First-principles data

formula	symmetry	system	functional	surface energy [J/m²]
(101) L10 MnGa surface	#123	6.5 Å thick layer	DFT (PBE)	1.3